## Cl transfer to the surface (Si2Cl6* → SiCl2SiCl3* + Cl*) on the Si-terminated (112) slab of tetragonal MoSi2 with a preadsorbed O layer of 9.7 atoms nm⁻², 1.24 nm² cell
optB88-vdW//rev-vdW-DF2 results
remark: the same calculation in rev-vdW-DF2 missed its lab check on clean surfaces' barriers; the layer has a lower arrangement that the search missed; the surface itself rearranges; counts from the reactant's rearranged layer; the search may have missed a lower arrangement of the layer; may include a further rebuilding of the surface; the barrier may be too low, as DFT didn't follow the whole path
apparent activation energy relative to the gas-phase reactant: 0.11 eV

## Al(Me-amd)I2* → Al(Me-amd)I* + I* on the Al/Sc-terminated Al3Sc(111) surface, Me-amd: N,N'-dimethylacetamidinate
RPBE//rev-vdW-DF2 results
apparent activation energy relative to the gas-phase reactant: -0.24 eV

## reaction Ru(acac)2(CO)2* → Ru(acac)(CO)2* + acac* on Ru(0001) precovered with 1.9 acac per nm², 1.59 nm² cell, acac: acetylacetonate
rev-vdW-DF2 results
remark: this method missed its lab check on clean surfaces' barriers; a lower path may have been missed; any barrier to entering the layer is left out; DFT didn't follow the whole path
apparent activation energy relative to the gas-phase reactant: -1.28 eV

## HCOOH(ads) → HCOO(ads) + H(ads) on Mo(110) at a Cl precoverage of 5.3 nm⁻², 1.12 nm² cell
optB88-vdW//rev-vdW-DF2 results
remark: the same calculation in rev-vdW-DF2 missed its lab check on clean surfaces' barriers; the barrier may be too high, as the path starts above the reactants' lowest state; the layer rearranges into a higher form than its reference, and a lower one may exist; any barrier to entering the layer is left out
apparent activation energy relative to the gas-phase reactant: -0.50 eV

## reaction NiCp2* → Ni(cyclo[CCHCHCHCH])(Cp)* + H* on Ni/Si-terminated NiSi(111) precovered with 1.9 (Cp) per nm², 1.54 nm² cell
r2SCAN+rVV10//rev-vdW-DF2 results
remark: the same calculation in rev-vdW-DF2 missed its lab check on clean surfaces' barriers; any barrier to entering the layer is left out
apparent activation energy relative to the gas-phase reactant: -0.45 eV

## CH3C(CH2)CH3(a) → CH3C(CH2)CH2(a) + H(a) on the (110) face of CsCl-prototype RuSi terminated by both Ru and Si
RPBE//rev-vdW-DF2 results
apparent activation energy relative to the gas-phase reactant: 1.24 eV

## the reaction Rh(EtCp)(chd)* → Rh(chd)* + (EtCp)* on Rh(111), chd: 1,3-cyclohexadiene
RPBE//rev-vdW-DF2 results
remark: the path may rise further; only an estimate, as no saddle converged
apparent activation energy relative to the gas-phase reactant: 1.19 eV

## AlH(CH3)2(a) → Al(CH3)2(a) + H(a) on IrAl(110)-Al/Ir
optB88-vdW//rev-vdW-DF2 results
remark: the same calculation in rev-vdW-DF2 missed its lab check; it probably has a faster way to split
apparent activation energy relative to the gas-phase reactant: -2.45 eV

## Me-amd* + SiCl3* formation from SiCl3N(C(CH3)(NCH3))(CH3)* on (111)-oriented, Si-terminated NiSi2, Me-amd: N,N'-dimethylacetamidinate
r2SCAN+rVV10//rev-vdW-DF2 results
remark: the same calculation in rev-vdW-DF2 missed its lab check; only an estimate, as no saddle converged
apparent activation energy relative to the gas-phase reactant: 0.43 eV

## the reaction SiF3CH3* → SiF2CH3* + F* on Ni-terminated δ-Ni2Si(100) (axes b < a < c)
RPBE//rev-vdW-DF2 results
remark: the saddle is mainly another motion than the bond's breaking
apparent activation energy relative to the gas-phase reactant: 1.39 eV

## the reaction SiH4* → SiH3* + H* on Si-terminated C54-TiSi2(111) precovered with 17.6 Ti per nm², 1.36 nm² cell
optB88-vdW//rev-vdW-DF2 results
remark: the same calculation in rev-vdW-DF2 missed its lab check on clean surfaces' barriers; the program warned about an electronic state; the saddle is mainly another motion than the bond's breaking
apparent activation energy relative to the gas-phase reactant: -0.46 eV

## elementary step SiCl3OC(CH3)(CHC(CH3)(O))* → SiCl2OC(CH3)(CHC(CH3)(O))* + Cl* over the Co/Si-terminated CoSi(100) slab
optB88-vdW//rev-vdW-DF2 results
remark: the same calculation in rev-vdW-DF2 missed its lab check
apparent activation energy relative to the gas-phase reactant: -1.53 eV

## reaction Al(CH3)3* → Al(CH3)2* + CH3* on Al-terminated θ-CuAl2(001) precovered with 1.6 hfac per nm², 1.83 nm² cell, hfac: hexafluoroacetylacetonate
rev-vdW-DF2 results
remark: this method missed its lab check on clean surfaces' barriers; the barrier may be far too high, as the path may not begin at the reactant's lowest pose; the surface itself rearranges; the layer rearranges into a higher form than its reference, and a lower one may exist
apparent activation energy relative to the gas-phase reactant: -0.62 eV

## reaction Ir(acac)3* → Ir(CH3C(O)CC(CH3)O)(acac)2* + H* on Ir(111) precovered with 3.7 NH per nm², 1.61 nm² cell, acac: acetylacetonate
RPBE//rev-vdW-DF2 results
remark: the layer rearranges into a higher form than its reference, and a lower one may exist; the search may have missed a lower arrangement of the layer; any barrier to entering the layer is left out
apparent activation energy relative to the gas-phase reactant: 3.42 eV

## decomposition of surface-bound Si3H8 to surface-bound SiH3SiH2 and SiH3 on silicon-terminated CoSi2(111)
optB88-vdW//rev-vdW-DF2 results
remark: the same calculation in rev-vdW-DF2 missed its lab check
apparent activation energy relative to the gas-phase reactant: 0.26 eV

## I atom transfer from adsorbed SiI3N(CH3)2 to the Si-terminated Mo3Si(110) surface, leaving SiI2N(CH3)2*
r2SCAN+rVV10//rev-vdW-DF2 results
remark: the same calculation in rev-vdW-DF2 missed its lab check; DFT didn't follow the whole path
apparent activation energy relative to the gas-phase reactant: -1.08 eV

## reaction Al(C2H5)2(dmap)* → Al(C2H5)(dmap)* + C2H5* on Al/Ni-terminated NiAl(110), dmap: 1-dimethylamino-2-propoxide
RPBE//rev-vdW-DF2 results
apparent activation energy relative to the gas-phase reactant: 0.61 eV

## CH3CH(CH3)CH3(a) → CH3C(CH3)CH3(a) + H(a) on TiN(100)-N/Ti
RPBE//rev-vdW-DF2 results
apparent activation energy relative to the gas-phase reactant: 2.25 eV

## reaction Al(EtCp)I2* → AlI2* + (EtCp)* on Al/Co-terminated CoAl(110)
optB88-vdW//rev-vdW-DF2 results
remark: the same calculation in rev-vdW-DF2 missed its lab check; the program warned about an electronic state; the barrier may be far too high, as the path may not begin at the reactant's lowest pose
apparent activation energy relative to the gas-phase reactant: -2.46 eV

## SiH3Cl(ads) → SiH3(ads) + Cl(ads) on Si-terminated tetragonal WSi2(112)
RPBE//rev-vdW-DF2 results
apparent activation energy relative to the gas-phase reactant: 0.60 eV

## decomposition of adsorbed SiI3OC(CH3)(CHC(CH3)(O)) to adsorbed acetylacetonate and adsorbed SiI3 on the silicon-terminated (011) face of RhSi in the MnP structure (indexed with b < a < c), acac: acetylacetonate
RPBE//rev-vdW-DF2 results
remark: only an estimate, as no saddle converged; a reactant or product has no intact minimum; further bonds break past the saddle
apparent activation energy relative to the gas-phase reactant: 0.06 eV